Computed values

compound & symmetry & case & method & remark & result \\
\hline
Y5Si3C & P63/mcm & relaxed using the r2SCAN functional & r2SCAN + Boltzmann transport with a constant relaxation time & this method missed its lab check on Hall coefficients for a constant mean free path; so anisotropic that a polycrystal's value can lie far from the mean & ordinary low-field Hall coefficient R_H for B ∥ a at 295 K (negative for electrons) 9.98 ×10⁻¹⁰ m³/C; ordinary Hall coefficient R_0 in the low-field limit (T = 295 K, H ∥ c, negative for electrons) -35.3 ×10⁻¹⁰ m³/C; low-field ordinary Hall constant at 295 K, averaged over field directions (positive if hole-like) -5.13 ×10⁻¹⁰ m³/C \\
AuCu3-type MgPd3 & - & relaxed using the r2SCAN functional & LAK + Boltzmann transport with a constant mean free path & the same calculation in r2SCAN missed its lab check & weak-field ordinary Hall coefficient at 295 K -0.216 ×10⁻¹⁰ m³/C \\
L12 ScIr3 & - & relaxed using the r2SCAN functional & HSE06 + Boltzmann transport with a constant mean free path & the same calculation in r2SCAN missed its lab check & weak-field ordinary Hall coefficient at 295 K 0.473 ×10⁻¹⁰ m³/C \\
NbAu2 & P6/mmm & - & RPBE + Boltzmann transport with electron-phonon scattering & the same calculation in r2SCAN missed its lab check on Hall coefficients for a constant mean free path; the lattice has imaginary phonons at 295 K in one or more functionals; so anisotropic that a polycrystal's value can lie far from the mean & ordinary low-field Hall coefficient R_H for B ∥ a at 295 K (negative for electrons) 2.31 ×10⁻¹⁰ m³/C; ordinary Hall coefficient R_0 in the low-field limit (T = 295 K, H ∥ c, negative for electrons) 16.5 ×10⁻¹⁰ m³/C; low-field ordinary Hall constant at 295 K, averaged over field directions (positive if hole-like) 7.04 ×10⁻¹⁰ m³/C; phonon-limited μ_H at 295 K (from directional averages) 29 cm²/Vs \\
hcp Pb & - & relaxed using the r2SCAN functional & r2SCAN + Boltzmann transport with a constant relaxation time & this method missed its lab check on Hall coefficients for a constant mean free path; a component's sign depends on the scattering that is assumed & ordinary low-field Hall coefficient R_H for B ∥ a at 295 K (negative for electrons) -0.149 ×10⁻¹⁰ m³/C; ordinary Hall coefficient R_0 in the low-field limit (T = 295 K, H ∥ c, negative for electrons) 0.211 ×10⁻¹⁰ m³/C; low-field ordinary Hall constant at 295 K, averaged over field directions (positive if hole-like) -0.029 ×10⁻¹⁰ m³/C \\
BaRhIn2 & Cmcm & r2SCAN cell and atomic positions, with b > c > a & HSE06 + Boltzmann transport with a constant mean free path & the same calculation in r2SCAN missed its lab check & ordinary low-field Hall coefficient R_H for B ∥ a at 295 K (negative for electrons) -5.26 ×10⁻¹⁰ m³/C; ordinary R_H (B ∥ b, B → 0, 295 K) 2.86 ×10⁻¹⁰ m³/C; ordinary Hall coefficient R_0 in the low-field limit (T = 295 K, H ∥ c, negative for electrons) 3.04 ×10⁻¹⁰ m³/C; low-field ordinary Hall constant at 295 K, averaged over field directions (positive if hole-like) 0.217 ×10⁻¹⁰ m³/C \\
Y2Ir3Si5 & Ibam & r2SCAN structure, axes c < a < b & PBEsol + Boltzmann transport with a constant mean free path & the same calculation in r2SCAN missed its lab check & ordinary low-field Hall coefficient R_H for B ∥ a at 295 K (negative for electrons) 4.44 ×10⁻¹⁰ m³/C; ordinary R_H (B ∥ b, B → 0, 295 K) -3.26 ×10⁻¹⁰ m³/C; ordinary Hall coefficient R_0 in the low-field limit (T = 295 K, H ∥ c, negative for electrons) 4.34 ×10⁻¹⁰ m³/C; low-field ordinary Hall constant at 295 K, averaged over field directions (positive if hole-like) 1.84 ×10⁻¹⁰ m³/C \\
TiSb2 & I4/mcm & relaxed using the r2SCAN functional & HSE06 + Boltzmann transport with a constant mean free path & the same calculation in r2SCAN missed its lab check & ordinary low-field Hall coefficient R_H for B ∥ a at 295 K (negative for electrons) -84.1 ×10⁻¹⁰ m³/C; ordinary Hall coefficient R_0 in the low-field limit (T = 295 K, H ∥ c, negative for electrons) 32.7 ×10⁻¹⁰ m³/C; low-field ordinary Hall constant at 295 K, averaged over field directions (positive if hole-like) -45.2 ×10⁻¹⁰ m³/C \\
ZrCuGe & Pnma & at the r2SCAN equilibrium geometry, lattice constants ordered b < a < c & r2SCAN with spin–orbit coupling + Boltzmann transport with a constant mean free path & the same calculation in r2SCAN missed its lab check & ordinary low-field Hall coefficient R_H for B ∥ a at 295 K (negative for electrons) 3.49 ×10⁻¹⁰ m³/C; ordinary R_H (B ∥ b, B → 0, 295 K) 3.46 ×10⁻¹⁰ m³/C; ordinary Hall coefficient R_0 in the low-field limit (T = 295 K, H ∥ c, negative for electrons) 1.01 ×10⁻¹⁰ m³/C; low-field ordinary Hall constant at 295 K, averaged over field directions (positive if hole-like) 2.65 ×10⁻¹⁰ m³/C \\
Zr5AlSn3 & P63/mcm & relaxed using the r2SCAN functional & PBEsol + Boltzmann transport with a constant mean free path & the same calculation in r2SCAN missed its lab check; so anisotropic that a polycrystal's value can lie far from the mean & ordinary low-field Hall coefficient R_H for B ∥ a at 295 K (negative for electrons) -0.739 ×10⁻¹⁰ m³/C; ordinary Hall coefficient R_0 in the low-field limit (T = 295 K, H ∥ c, negative for electrons) 10.5 ×10⁻¹⁰ m³/C; low-field ordinary Hall constant at 295 K, averaged over field directions (positive if hole-like) 3.02 ×10⁻¹⁰ m³/C \\
KAu5 & P6/mmm & relaxed using the r2SCAN functional & r2SCAN + Boltzmann transport with a constant mean free path & this method missed its lab check & ordinary low-field Hall coefficient R_H for B ∥ a at 295 K (negative for electrons) -2.22 ×10⁻¹⁰ m³/C; ordinary Hall coefficient R_0 in the low-field limit (T = 295 K, H ∥ c, negative for electrons) -4.43 ×10⁻¹⁰ m³/C; low-field ordinary Hall constant at 295 K, averaged over field directions (positive if hole-like) -2.96 ×10⁻¹⁰ m³/C \\
antiperovskite La3InC & - & relaxed using the r2SCAN functional & r2SCAN with spin–orbit coupling + Boltzmann transport with a constant mean free path & the same calculation in r2SCAN missed its lab check & weak-field ordinary Hall coefficient at 295 K 9.06 ×10⁻¹⁰ m³/C \\
Mo6SbS8 & R-3 & relaxed using the r2SCAN functional & HSE06 + Boltzmann transport with a constant relaxation time & the same calculation in r2SCAN missed its lab check on Hall coefficients for a constant mean free path; a component's sign depends on the scattering that is assumed; so anisotropic that a polycrystal's value can lie far from the mean & ordinary low-field Hall coefficient R_H for B ∥ a at 295 K (negative for electrons) 1.97 ×10⁻¹⁰ m³/C; ordinary Hall coefficient R_0 in the low-field limit (T = 295 K, H ∥ c, negative for electrons) -5.43 ×10⁻¹⁰ m³/C; low-field ordinary Hall constant at 295 K, averaged over field directions (positive if hole-like) -0.493 ×10⁻¹⁰ m³/C \\
Rh2Ga9 & Pc & at the r2SCAN equilibrium geometry, lattice constants ordered b < a < c & PBEsol + Boltzmann transport with a constant mean free path & the same calculation in r2SCAN missed its lab check & low-field ordinary Hall constant at 295 K, averaged over field directions (positive if hole-like) 0.656 ×10⁻¹⁰ m³/C \\
γ-TiCu & P4/nmm & relaxed using the r2SCAN functional & r2SCAN + Boltzmann transport with a constant mean free path & this method missed its lab check; a component's sign depends on the scattering that is assumed & ordinary low-field Hall coefficient R_H for B ∥ a at 295 K (negative for electrons) 1.39 ×10⁻¹⁰ m³/C; ordinary Hall coefficient R_0 in the low-field limit (T = 295 K, H ∥ c, negative for electrons) 0.218 ×10⁻¹⁰ m³/C; low-field ordinary Hall constant at 295 K, averaged over field directions (positive if hole-like) 1.00 ×10⁻¹⁰ m³/C \\
NaTl & Fd-3m & relaxed using the r2SCAN functional & r2SCAN + Boltzmann transport with a constant mean free path & this method missed its lab check; the lattice has imaginary phonons at 295 K in one or more functionals & weak-field ordinary Hall coefficient at 295 K -8.62 ×10⁻¹⁰ m³/C \\
Au2PbP2 & Cmcm & r2SCAN structure, axes a < c < b & LAK + Boltzmann transport with a constant mean free path & the same calculation in r2SCAN missed its lab check & ordinary low-field Hall coefficient R_H for B ∥ a at 295 K (negative for electrons) 2.31 ×10⁻¹⁰ m³/C; ordinary R_H (B ∥ b, B → 0, 295 K) -1.02 ×10⁻¹⁰ m³/C; ordinary Hall coefficient R_0 in the low-field limit (T = 295 K, H ∥ c, negative for electrons) 1.33 ×10⁻¹⁰ m³/C; low-field ordinary Hall constant at 295 K, averaged over field directions (positive if hole-like) 0.871 ×10⁻¹⁰ m³/C \\
LaPdSb & P63/mmc & relaxed using the r2SCAN functional & PBEsol + Boltzmann transport with a constant relaxation time & the same calculation in r2SCAN missed its lab check on Hall coefficients for a constant mean free path; without dispersion, so weakly bound layers or chains may lie too far apart; so anisotropic that a polycrystal's value can lie far from the mean & ordinary low-field Hall coefficient R_H for B ∥ a at 295 K (negative for electrons) 121 ×10⁻¹⁰ m³/C; ordinary Hall coefficient R_0 in the low-field limit (T = 295 K, H ∥ c, negative for electrons) 146 ×10⁻¹⁰ m³/C; low-field ordinary Hall constant at 295 K, averaged over field directions (positive if hole-like) 129 ×10⁻¹⁰ m³/C \\
V3GeN & Cmcm & r2SCAN cell and atomic positions, with b > c > a & r2SCAN + Boltzmann transport with a constant mean free path & this method missed its lab check; a lower, magnetic state may exist; a component's sign depends on the scattering that is assumed & ordinary low-field Hall coefficient R_H for B ∥ a at 295 K (negative for electrons) 0.552 ×10⁻¹⁰ m³/C; ordinary R_H (B ∥ b, B → 0, 295 K) -0.938 ×10⁻¹⁰ m³/C; ordinary Hall coefficient R_0 in the low-field limit (T = 295 K, H ∥ c, negative for electrons) -3.03 ×10⁻¹⁰ m³/C; low-field ordinary Hall constant at 295 K, averaged over field directions (positive if hole-like) -1.14 ×10⁻¹⁰ m³/C \\
BaCuAs & P63/mmc & relaxed using the r2SCAN functional & LAK + Boltzmann transport with a constant relaxation time & the same calculation in r2SCAN missed its lab check on Hall coefficients for a constant mean free path; without dispersion, so weakly bound layers or chains may lie too far apart; its Fermi surface is small, so slight doping could change this greatly; it has a gap, or nearly one, in some functional, so may be no metal; the mean Hall coefficient's sign depends on the scattering that is assumed; so anisotropic that a polycrystal's value can lie far from the mean & ordinary low-field Hall coefficient R_H for B ∥ a at 295 K (negative for electrons) -2.10 ×10⁻¹⁰ m³/C; ordinary Hall coefficient R_0 in the low-field limit (T = 295 K, H ∥ c, negative for electrons) 759 ×10⁻¹⁰ m³/C; low-field ordinary Hall constant at 295 K, averaged over field directions (positive if hole-like) 252 ×10⁻¹⁰ m³/C \\
SrGaSn & P63/mmc & relaxed using the r2SCAN functional & PBEsol + Boltzmann transport with a constant mean free path & the same calculation in r2SCAN missed its lab check; so anisotropic that a polycrystal's value can lie far from the mean & ordinary low-field Hall coefficient R_H for B ∥ a at 295 K (negative for electrons) -18.4 ×10⁻¹⁰ m³/C; ordinary Hall coefficient R_0 in the low-field limit (T = 295 K, H ∥ c, negative for electrons) -33.4 ×10⁻¹⁰ m³/C; low-field ordinary Hall constant at 295 K, averaged over field directions (positive if hole-like) -23.4 ×10⁻¹⁰ m³/C \\
filled skutterudite Co4SnSb12 & - & relaxed using the r2SCAN functional & PBEsol + Boltzmann transport with a constant relaxation time & the same calculation in r2SCAN missed its lab check on Hall coefficients for a constant mean free path & weak-field ordinary Hall coefficient at 295 K -3.71 ×10⁻¹⁰ m³/C \\
LuAgSi & P-62m & relaxed using the r2SCAN functional & HSE06 + Boltzmann transport with a constant relaxation time & the same calculation in r2SCAN missed its lab check on Hall coefficients for a constant mean free path; so anisotropic that a polycrystal's value can lie far from the mean & ordinary low-field Hall coefficient R_H for B ∥ a at 295 K (negative for electrons) -60.2 ×10⁻¹⁰ m³/C; ordinary Hall coefficient R_0 in the low-field limit (T = 295 K, H ∥ c, negative for electrons) 85.8 ×10⁻¹⁰ m³/C; low-field ordinary Hall constant at 295 K, averaged over field directions (positive if hole-like) -11.5 ×10⁻¹⁰ m³/C \\
H-phase Ti2CS & - & relaxed using the r2SCAN functional & LAK + Boltzmann transport with a constant mean free path & the same calculation in r2SCAN missed its lab check & ordinary low-field Hall coefficient R_H for B ∥ a at 295 K (negative for electrons) -20.9 ×10⁻¹⁰ m³/C; ordinary Hall coefficient R_0 in the low-field limit (T = 295 K, H ∥ c, negative for electrons) -7.48 ×10⁻¹⁰ m³/C; low-field ordinary Hall constant at 295 K, averaged over field directions (positive if hole-like) -16.4 ×10⁻¹⁰ m³/C \\